Simulation summary

BeTe(110) deposited on AlGaN<sub>2</sub>(100) [wurtzite (11-20)] / r2SCAN+rVV10 / ideal work of separation (W<sub>sep</sub>): 0.947 J/m2 / shortest distance across the interface: 1.63 angstrom / interfacial dipole energy: 0.283 eV
Ag<sub>2</sub>SO<sub>4</sub>(001) deposited on Ag<sub>2</sub>SeO<sub>4</sub>(001) / r2SCAN+rVV10 / ideal work of separation (W<sub>sep</sub>): 1.03 J/m2 / shortest distance across the interface: 2.33 angstrom / interfacial dipole energy: -0.153 eV
Ca<sub>4</sub>Sb<sub>2</sub>O(001) deposited on AlF<sub>3</sub>(10-14) / r2SCAN+rVV10 / ideal work of separation (W<sub>sep</sub>): 0.798 J/m2 / shortest distance across the interface: 2.20 angstrom / interfacial dipole energy: -2.84 eV
Si<sub>3</sub>Ge(210) [diamond structure (310)] deposited on RbTmS<sub>2</sub>(10-14) / r2SCAN+rVV10 / ideal work of separation (W<sub>sep</sub>): 0.687 J/m2 / shortest distance across the interface: 2.21 angstrom / interfacial dipole energy: 1.59 eV
Cmce Bi2TeO6(010) on Pnma BaI2(100), fit 2 / r2SCAN+rVV10 / ideal work of separation (W<sub>sep</sub>): 0.765 J/m2 / shortest distance across the interface: 2.76 angstrom / interfacial dipole energy: -0.634 eV
CdGeAs<sub>2</sub>(101) deposited on PbSe(100) / r2SCAN+rVV10 / ideal work of separation (W<sub>sep</sub>): 0.342 J/m2 / shortest distance across the interface: 2.76 angstrom / interfacial dipole energy: 0.172 eV
Mg(10-10) deposited on BiTi<sub>8</sub>O<sub>7</sub>(010), coincidence cell 2 / r2SCAN+rVV10 / ideal work of separation (W<sub>sep</sub>): 1.19 J/m2 / shortest distance across the interface: 2.36 angstrom / ΔΦ (Mg relative to BiTi<sub>8</sub>O<sub>7</sub>): 0.623 eV
rhombohedral GeTe(11-20) deposited on CdSnP<sub>2</sub>(101) / r2SCAN+rVV10 / ideal work of separation (W<sub>sep</sub>): 0.868 J/m2 / shortest distance across the interface: 2.39 angstrom / interfacial dipole energy: 0.792 eV
Bi<sub>2</sub>Se<sub>3</sub>(0001) deposited on As<sub>2</sub>Te<sub>3</sub>(001) / r2SCAN+rVV10 / ideal work of separation (W<sub>sep</sub>): 0.276 J/m2 / shortest distance across the interface: 3.26 angstrom / interfacial dipole energy: 0.00290 eV
MoP<sub>2</sub>(010) deposited on CrB(111) / r2SCAN+rVV10 / ideal work of separation (W<sub>sep</sub>): 2.27 J/m2 / shortest distance across the interface: 1.93 angstrom / ΔΦ (MoP<sub>2</sub> relative to CrB): -0.227 eV
YCo<sub>5</sub>(11-21) deposited on AlTaO<sub>4</sub>(010) / r2SCAN+rVV10 (remark: this method failed a lab check: work of separation) / ideal work of separation (W<sub>sep</sub>): 1.79 J/m2
K<sub>3</sub>OI(110) deposited on Mg<sub>3</sub>Nb<sub>6</sub>O<sub>11</sub>(11-20) / r2SCAN+rVV10 / ideal work of separation (W<sub>sep</sub>): 1.55 J/m2 / shortest distance across the interface: 1.87 angstrom / interfacial dipole energy: -4.23 eV
AuSn(10-10) deposited on hexagonal MoS<sub>2</sub>(0001) / r2SCAN+rVV10 (remark: this method failed a lab check: work of separation) / ideal work of separation (W<sub>sep</sub>): 0.392 J/m2
Pt(100) deposited on WO<sub>3</sub>(001) / r2SCAN+rVV10 (remark: this method failed a lab check: work of separation) / ideal work of separation (W<sub>sep</sub>): 0.709 J/m2
Fm-3m MgO(100) on C2/m As2Te3(100) / r2SCAN+rVV10 / ideal work of separation (W<sub>sep</sub>): 0.224 J/m2 / shortest distance across the interface: 3.33 angstrom / interfacial dipole energy: -0.199 eV
CoSn<sub>2</sub>(100) deposited on CuAu<sub>3</sub>(110) / r2SCAN+rVV10 / ideal work of separation (W<sub>sep</sub>): 2.35 J/m2 / shortest distance across the interface: 2.61 angstrom / ΔΦ (CoSn<sub>2</sub> relative to CuAu<sub>3</sub>): -0.516 eV
Cu(111) deposited on BPO<sub>4</sub>(100) / r2SCAN+rVV10 (remark: this method failed a lab check: work of separation) / ideal work of separation (W<sub>sep</sub>): 0.292 J/m2
ScRh<sub>3</sub>(111) deposited on YPd<sub>3</sub>(111) / r2SCAN+rVV10 / ideal work of separation (W<sub>sep</sub>): 3.83 J/m2 / shortest distance across the interface: 2.77 angstrom / ΔΦ (ScRh<sub>3</sub> relative to YPd<sub>3</sub>): 0.111 eV
Bi<sub>2</sub>Te<sub>3</sub>(0001) deposited on MoO<sub>3</sub>(100) / r2SCAN+rVV10 / ideal work of separation (W<sub>sep</sub>): 0.237 J/m2 / shortest distance across the interface: 3.28 angstrom / interfacial dipole energy: -1.27 eV
P-3m1 TiSe2(0001) on C2/m CuNbO3(021) / r2SCAN+rVV10 (remark: this method failed a lab check: work of separation) / ideal work of separation (W<sub>sep</sub>): 0.328 J/m2
HgIn(01-12) deposited on Au(111) / r2SCAN+rVV10 / ideal work of separation (W<sub>sep</sub>): 1.78 J/m2 / shortest distance across the interface: 2.84 angstrom / ΔΦ (HgIn relative to Au): -1.29 eV
Pm-3m LaZn(110) on I-42d CuAlTe2(110) / r2SCAN+rVV10 (remark: this method failed a lab check: work of separation) / ideal work of separation (W<sub>sep</sub>): 1.48 J/m2
XeF<sub>3</sub>(11-1) deposited on BaSnO<sub>3</sub>(100) / r2SCAN+rVV10 / ideal work of separation (W<sub>sep</sub>): 0.865 J/m2 / shortest distance across the interface: 1.97 angstrom / interfacial dipole energy: 0.812 eV
RbDyO<sub>2</sub>(10-14) deposited on SrY<sub>2</sub>O<sub>4</sub>(101), coincidence cell 2 / r2SCAN+rVV10 / ideal work of separation (W<sub>sep</sub>): 1.35 J/m2 / shortest distance across the interface: 2.23 angstrom / interfacial dipole energy: -0.856 eV
IrP<sub>3</sub>(100) deposited on Ge(100) / r2SCAN+rVV10 / ideal work of separation (W<sub>sep</sub>): 1.94 J/m2 / shortest distance across the interface: 2.35 angstrom / interfacial dipole energy: 1.05 eV
TiSe<sub>2</sub>(0001) deposited on Cu<sub>2</sub>GeS<sub>3</sub>(010), coincidence cell 2 / r2SCAN+rVV10 (remark: this method failed a lab check: work of separation) / ideal work of separation (W<sub>sep</sub>): 0.228 J/m2
Pa-3 PdAs2(100) on I4/mmm Pt2Si(100) / r2SCAN+rVV10 / ideal work of separation (W<sub>sep</sub>): 2.17 J/m2 / shortest distance across the interface: 2.38 angstrom / ΔΦ (PdAs<sub>2</sub> relative to Pt<sub>2</sub>Si): -0.135 eV
R-3m Sr2NBr(0001) on P63/mmc MoTe2(0001) / r2SCAN+rVV10 / ideal work of separation (W<sub>sep</sub>): 0.165 J/m2 / shortest distance across the interface: 3.74 angstrom / interfacial dipole energy: -0.141 eV
Cmcm YGe(111) on Fm-3m CaO(100) / r2SCAN+rVV10 (remark: this method failed a lab check: work of separation) / ideal work of separation (W<sub>sep</sub>): 0.871 J/m2
InP(110) deposited on CdTe(110) / r2SCAN+rVV10 / ideal work of separation (W<sub>sep</sub>): 0.495 J/m2 / shortest distance across the interface: 2.49 angstrom / interfacial dipole energy: 0.156 eV
Ga(111) deposited on CuAl<sub>2</sub>(110) / r2SCAN+rVV10 / ideal work of separation (W<sub>sep</sub>): 1.74 J/m2 / shortest distance across the interface: 2.45 angstrom / ΔΦ (Ga relative to CuAl<sub>2</sub>): 0.0588 eV
P42/mnm ZnF2(110) on I41/amd ScVO4(100) / r2SCAN+rVV10 / ideal work of separation (W<sub>sep</sub>): 0.868 J/m2 / shortest distance across the interface: 1.99 angstrom / interfacial dipole energy: 0.555 eV